Calculated properties

formula; space group; case; functional; DOS within ~0.2 eV of E_F [states/eV per atom]
(100)-oriented tetragonal YPtAg2 surface; I4/mmm; thickness t = 6.0 Å; N12; 0.589